We ran PET-OMat-S (machine-learned potential) on tetragonal Au4Nb (I4/m) and found that its bulk modulus is 148 GPa. We ran DFT-PBEsol on orthorhombic ordered PbSe0.8Te0.2 (Immm) and found that its bulk modulus is 52 GPa. We ran r2SCAN+rVV10 on In(P)^{×} (next to 4 In) in trigonal As4GaIn5P2 (P3m1) (36-atom cell, from the pure elements) (remark: doubtful) and found that its defect formation energy is 2.56 eV. When Sb(Si) (4-fold site) in orthorhombic AlCa2Rh4Si3 (C222) (1 in 9) is calculated with MS-PBEl, the density of states within about 0.4 eV of the Fermi level is 0.416 states/eV per atom. We ran PET-OMAD-S (machine-learned potential) on monoclinic Al8Nb3 (C2/m) (remark: without LO-TO splitting) and found that its top optical phonon is 350 cm⁻¹. When W(Am) in hexagonal AmCO5Rb (P63/mmc) (1 in 6) is calculated with DFT-PBEsol, the lattice constant a is 5.035 Å, the lattice constant c is 11.11 Å, the mean distance from the doped site to its 2 nearest neighbours is 1.799 Å and the change in volume per atom is 1.300 %. When a thin film exposing the (001) face of Cu5Pt6Sb (about 12 Å thick (on the ordered crystal's own axes), with Ag for the outermost Cu) is calculated with SOGGA, the density of states within about 0.2 eV of the Fermi level is 0.459 states/eV per atom. We ran rVV10 on an ultrathin sheet of triclinic Bi3S2Sb3Te7 (P1) (2 layers) and found that its cleavage energy is 0.42 J/m². When TiPt2Al (P4/mmm) is calculated with DFT-r2SCAN (remark: doubtful), the lattice constant c is 7.257 Å. We ran OFR2 on monoclinic SbSc5Se4 (C2/m) and found that its density of states within about 0.4 eV of the Fermi level is 0.590 states/eV per atom. We ran DFT-HSE06 on the (101) surface of LaRhSb2 (P4/nmm) (12.0 Å film) and found that its calculated band gap is 0.00 eV. We ran DFT-r2SCAN on Na(Cr) in cubic Cr2Ti (Fd-3m) (1 in 16) and found that its lattice constant a is 6.885 Å, its mean distance from the doped site to its 6 nearest neighbours is 2.558 Å and its change in volume per atom is 2.678 %. When Cd(Zn) (next to 12 Ni, 1 Zn and 3 Zr) in trigonal Ni8Zn3Zr (P3m1) (1 in 9) is calculated with DFT-r2SCAN, the density of states within about 0.4 eV of the Fermi level is 0.957 states/eV per atom. When the (110) surface of tetragonal GaNi2SbZr2 (I-42d) (6.3 Å film) is calculated with DFT-r2SCAN (remark: doubtful), the work function is 3.90 eV. When the (010) surface of orthorhombic AgAu3Sn2 (Cmcm) (7.6 Å film) is calculated with DFT-r2SCAN, the density of states within about 0.2 eV of the Fermi level is 0.389 states/eV per atom. When the (100) surface of tetragonal ordered InAs0.2Sb0.8 (I-4) (10.2 Å film) is calculated with MACE-MPA-0+D3(BJ) (machine-learned potential) (remark: doubtful: the cells may differ in a second way, such as a distortion that only some of them made, so their differences needn't come from the stated change), the surface energy is 0.64 J/m².